[r²SCAN+U+rVV10] Li5V2Mo3O10 (No. 2): density = 5.08 g/cm³, energy above competing phases = 7 meV/atom
[HSE] Si9Sb (No. 10): calculated band gap = 0.14 eV